r2SCAN+U predicts that Mn4O7 (space group P-1) has a density of 4.94 g/cm³ and an energy above competing phases of 20 meV/atom.

DFT-r2SCAN predicts that MgInZrN3 (space group P2_1/m) has a net moment of 0.0 μB/atom.